Q: What does DFT (r2SCAN) give for LuScSi2O7 in C2, no. 5 ([010], [001] shear strain component = +3.6%)?
A: The strain energy E_s is 3.825 meV atom⁻¹ and the shear component of the stress tensor is 2.842 GPa.

Q: What does GFN1-xTB (tight binding) give for zinc-blende gallium(III) arsenide in F-43m, no. 216 ([110], [001] shear strain component = +2.25%)?
A: The strain energy E_s is 1.367 meV atom⁻¹ and the shear component of the stress tensor is 0.824 GPa.

Task: estimate the SevenNet-0 (machine-learned potential) result for GaAlP2 in P-4m2 (+1.6% uniaxial strain along [100], other dimensions held).
Answer: strain energy E_s 2.024 meV atom⁻¹ and tension-positive uniaxial stress 1.941 GPa

Q: What does DFT (PBEsol) give for In2AlSb3 in I-4m2, no. 119 (+0.5% (001) biaxial strain)?
A: The strain energy E_s is 0.324 meV atom⁻¹ and the mean in-plane stress σ_∥ (positive = tensile) is 0.318 GPa.